DFT results

Within LAK on r2SCAN geometries, a Ga atom (bonded to 5 O; 3.92 Å from the defect) at interstitial H (charge -1; as H on metal; nearest metals Zn at 1.7 Å, Zn at 1.8 Å, In at 3.1 Å, In at 3.4 Å and Zn at 3.7 Å) in underdense amorphous InGaZnO$_{4}$ of density 5.24 g/cm³ (remark: such values missed their lab check; a learned potential made the glass; the structure isn't a minimum in HSE06; usually not the lowest form at this charge; includes a lasting rearrangement of the glass) is found to have a quadrupole coupling C_Q of ⁷¹Ga of -14.6 MHz.

A Ga atom (bonded to 4 O; 3.74 Å from the defect) at an O vacancy (charge 0; the missing O was bonded to 3 Ga; nearest metals Ga at 1.3 Å, Ga at 1.7 Å, Ga at 2.4 Å, Ga at 3.3 Å and Ga at 3.7 Å) in Ga$_{2}$O$_{3}$ in the amorphous state was studied in r2SCAN (remark: such values missed their lab check; a learned potential made the glass; the sign means little, as η is near 1), where its quadrupole coupling C_Q of ⁷¹Ga equals -21.0 MHz and its field-gradient asymmetry η equals 0.93.

Within HSE06 on r2SCAN geometries, a Ga atom (bonded to 5 O at 1.87 to 2.00 Å) (the lower in coupling of 2 such) in amorphous In-Ga-Zn-O (In:Ga:Zn = 1:3:2) (pristine structure from quench run 7) (remark: such values missed their lab check; a learned potential made the glass) is found to have a quadrupole coupling C_Q of ⁷¹Ga of -21.2 MHz.

A Ga atom (bonded to 4 O at 1.85 to 1.89 Å) (the higher in coupling of 2 such) in a-InGaO (In:Ga = 1:5) (pristine structure from quench run 2) was studied in HSE06 on r2SCAN geometries (remark: such values missed their lab check; a learned potential made the glass), where its quadrupole coupling C_Q of ⁷¹Ga equals 21.5 MHz.

A Ga atom (neighbours O at 1.84, 1.88, 1.91 and 1.93 Å; nearest metal Ga at 2.95 Å; 2.35 Å from the defect) at an O vacancy (charge +2; the missing O was bonded to 1 In and 2 Ga; nearest metals Ga at 2.3 Å, Ga at 2.3 Å, Ga at 2.6 Å, Ga at 2.8 Å and In at 3.1 Å) in amorphous In-Ga oxide (In:Ga = 1:1) was studied in HSE06 on r2SCAN geometries (remark: such values missed their lab check; a learned potential made the glass), where its quadrupole coupling C_Q of ⁷¹Ga equals 25.8 MHz and its field-gradient asymmetry η equals 0.28.

A Ga atom (bonded to 4 O; 2.70 Å from the defect) at interstitial H (charge +1; as a hydroxyl; nearest metals In at 2.7 Å, Ga at 2.7 Å, In at 2.8 Å, In at 2.8 Å and Ga at 3.2 Å) in amorphous In-Ga-Zn-O (In:Ga:Zn = 4:2:3) was studied in r2SCAN (remark: such values missed their lab check; a learned potential made the glass), where its quadrupole coupling C_Q of ⁷¹Ga equals 9.7 MHz and its field-gradient asymmetry η equals 0.70.

A Ga atom (bonded to 5 O at 1.90 to 1.95 Å) in amorphous In-Ga-Zn-O (In:Ga:Zn = 1:2:1) (pristine structure from quench run 3) was studied in r2SCAN with semicore states (remark: such values missed their lab check; a learned potential made the glass), where its quadrupole coupling C_Q of ⁷¹Ga equals 24.6 MHz.

A Ga atom (bonded to 5 O and 1 H; to 4 O without the defect; 1.87 Å from the defect) at interstitial H (charge -1; as H on metal; nearest metals Zn at 1.6 Å, Ga at 1.9 Å, Zn at 2.3 Å, Ga at 2.8 Å and Ga at 3.0 Å) in amorphous In-Ga-Zn-O (In:Ga:Zn = 2:3:1) was studied in LAK on r2SCAN geometries (remark: such values missed their lab check; a learned potential made the glass; usually not the lowest form at this charge), where its quadrupole coupling C_Q of ⁷¹Ga equals -18.7 MHz.